Simulation summary

[r2SCAN+rVV10] AgIn2SbTe2 in I-4m2, (116) surface, ending in AgIn2SbTe2 over AgIn2SbTe2, from the bulk band edges: ionization energy = 4.92 eV
[r2SCAN] (100) BaSrHfSnO6 surface in F-43m, cubic, outermost layer BaSrO2, subsurface HfSnO4, from the bulk band edges: electron affinity = -0.47 eV